Calculated properties

compound	symmetry	system	method	density of electronic states g(E) within roughly 0.4 eV on either side of the Fermi level [states/eV per atom]
La2PTe	R-3m	sulfur substituting for tellurium (S_Te), 1 in every 7 substituted	HSE06 hybrid DFT	0.338